formula; symmetry; theory; CIELAB lightness L*; a* coordinate in CIELAB color space; b* coordinate in CIELAB colour space; chroma C*
CrRhPt; I4mm; r²SCAN; 85; 0.00; 1; 1
Ni₆Zn₂Al; P-62m; r²SCAN; 82; -1; 6; 6